Computed values

hydroxylated α-cristobalite SiO2(101) (single silanols, 4.9 OH/nm²), band of the bend of OH bonded to Si (the higher in wavenumber of 2 such; one mode per cell) at the reacting site before the step O-Ru(C5H5)* + H2O → O-Ru(OH)* + CpH (earlier: RuCp2 binds at O-H and loses Cp as CpH), lateral cell size 1.6 nm² by rev-vdW-DF2 (remark: not checked against measurements) → out-of-plane IR intensity per cell 9.9 km/mol
bare iridium (111) substrate, band of the wag of CH2 bonded to two C (2 modes per cell) at the reacting site after the step Ru(EtCp)2 → C14H17Ru* + H* (Ru(EtCp)2 dissociates at a C-H bond of an ethyl's CH3), lateral cell size 1.0 nm² by PBEsol (remark: not checked against measurements; the product may have lower forms) → out-of-plane IR intensity per cell 0.3 km/mol
otherwise H-covered Si(110), band of the bend of SiH bonded to three Si (the lower in wavenumber of 2 such; one mode per cell) at the reacting site after the step Si2H6(g) → SiH3* + SiH3* (at two bonded surface atoms (bare Si and bare Ge)), 1.3 nm² cell by rev-vdW-DF2 (remark: not checked against measurements; the product may have lower forms) → out-of-plane IR intensity per cell 0.6 km/mol
clean alpha-Al2O3 (0001), band of the rock of CH3 bonded to Si (the higher in wavenumber of 2 such; 2 modes per cell) at the reacting site after the step SiMe2(NMe2)2 → SiMe2(NMe2)* + NMe2*, lateral cell size 1.4 nm² by rev-vdW-DF2 (remark: not checked against measurements; other bonds also changed, which the equation doesn't show; the product may have lower forms) → out-of-plane IR intensity per cell 57 km/mol
bare (-111) surface of monoclinic HfO2, band of the antisymmetric Si-C stretch of CH3 bonded to Si (mixed with the rock of CH3 bonded to Si; skeletal bend at Si bonded to two C, N and O; one mode per cell) at the reacting site after the step SiMe2(NMe2)2 → SiMe2(NMe2)* + NMe2*, lateral cell size 1.3 nm² by rev-vdW-DF2 (remark: not checked against measurements; the product may have lower forms) → out-of-plane IR intensity per cell 1.3 km/mol
bare molybdenum (110) substrate, band of the symmetric C-H stretch of CH3 bonded to Si (one mode per cell) at the reacting site before the step F* + SiMe3* → SiMe3F (earlier: SiMe3F dissociates at its bond to F), lateral cell size 1.1 nm² by rev-vdW-DF2 (remark: not checked against measurements) → out-of-plane IR intensity per cell 9.8 km/mol
bare ruthenium (0001) substrate, band of the torsion of CH3 bonded to Si (mixed with the torsion of CH3 bonded to N; one mode per cell) at the reacting site after the step SiMe3* → SiMe2* + Me* (earlier: SiMe3(NMe2) dissociates at its bond to NMe2), lateral cell size 1.0 nm² by PBEsol (remark: not checked against measurements; the product may have lower forms) → out-of-plane IR intensity per cell 0.3 km/mol
a-InGaZnO4 with 6.9 surface OH sites per nm², band of the bend of OH bonded to Ga and Mo (the higher in wavenumber of 2 such; one mode per cell) at the reacting site after the step O-H* + MoO2Cl2 → O-MoO2Cl* + HCl, lateral cell size 1.2 nm² by r2SCAN+rVV10 (remark: not checked against measurements; one small patch, and a learned potential made the glass; the product may have lower forms) → out-of-plane IR intensity per cell 14 km/mol
β-Si3N4(0001) with 6.0 NH2 and 6.0 NH per nm², band of the Si-N stretch of NH2 bonded to Si (one mode per cell) at the reacting site before the step N-MoCl4* + NH3 → N-MoCl3(NH2)* + HCl (earlier: MoCl5 binds at N-H and loses Cl as HCl; one surface proton had also moved), 1.5 nm² cell by rev-vdW-DF2 (remark: not checked against measurements) → out-of-plane IR intensity per cell 11 km/mol
hydroxylated monoclinic ZrO2(001), with 7.5 bridging OH per nm², band of the symmetric Zr-O stretch of OH bonded to Hf and two Zr (one mode per cell) at the reacting site after the step O-H* + HfCl4 → O-HfCl3* + HCl, 1.1 nm² cell by PBEsol (remark: not checked against measurements; the product may have lower forms; less sure, as it couples to atoms that were held) → out-of-plane IR intensity per cell 12 km/mol
bare rhodium (111) substrate, band of the rock of CH3 bonded to Si (the higher in wavenumber of 2 such; 3 modes per cell) at the reacting site after the step SiMe3(NMe2) → SiMe3* + NMe2*, lateral cell size 1.0 nm² by rev-vdW-DF2 (remark: not checked against measurements; the product may have lower forms) → out-of-plane IR intensity per cell 46 km/mol
bare GaAs(110), band of the antisymmetric C-H stretch of CH3 bonded to Si (6 modes per cell) at the reacting site after the step SiMe3(NMe2) → SiMe3* + NMe2*, 1.4 nm² cell by rev-vdW-DF2 (remark: not checked against measurements; the product may have lower forms) → out-of-plane IR intensity per cell 12 km/mol
otherwise H-passivated (110) surface of Ge, band of the twist of BH2 bonded to two Ge (mixed with the wag of H bonded to B and Ge; one mode per cell) at the reacting site after the step B2H6(g) → BH3* + BH3(g) (at two bonded surface atoms (bare Ge and bare Ge)), lateral cell size 1.4 nm² by rev-vdW-DF2 (remark: not checked against measurements; the product may have lower forms) → out-of-plane IR intensity per cell 3.2 km/mol
bare tungsten (110) substrate, band of the symmetric W-O stretch of O bonded to three W (one mode per cell) at the reacting site after the step MoO2Cl2 → MoOCl2* + O*, lateral cell size 1.1 nm² by rev-vdW-DF2 (remark: not checked against measurements; the product may have lower forms) → out-of-plane IR intensity per cell 1.3 km/mol
AlN(10-10) slab with a single H adsorbed on every top-layer N and a single NH2 on every top-layer Al, band of the rock of CH3 bonded to N (the 2nd highest in wavenumber of 3 such; 3 modes per cell) at the reacting site after the step N-H* + Hf(NMe2)4 → N-Hf(NMe2)3* + HNMe2, lateral cell size 0.9 nm² by r2SCAN+rVV10 (remark: not checked against measurements; noisy force constants; the product may have lower forms) → out-of-plane IR intensity per cell 3.8 km/mol
Si0.5Ge0.5(100), with OH on each dimer's Si and H on its Ge, on alternate sides of the row, band of the O-H stretch of OH bonded to Si (3 modes per cell) at the reacting site before the step O-H* + HfCl4 → O-HfCl3* + HCl, lateral cell size 1.2 nm² by r2SCAN+rVV10 (remark: not checked against measurements; one random arrangement of the alloy) → out-of-plane IR intensity per cell 47 km/mol